Computed values

crystal  system  method  remark  C_Q (e²qQ/h) of ⁷¹Ga [MHz]  asymmetry parameter of the nuclear quadrupole interaction
amorphous-phase InGaZnO4  Ga atom (bonded to 4 O; 2.93 Å from the defect) at interstitial H (charge -1; as a hydroxyl; nearest metals Ga at 2.4 Å, Ga at 2.5 Å, Ga at 2.7 Å, In at 2.8 Å and Ga at 2.9 Å)  r²SCAN  such values missed their lab check; a learned potential made the glass; it may ionize in a larger cell; metals trap two of the electrons, and in HSE06 such forms are almost never as stable as charge +1  14.2  0.31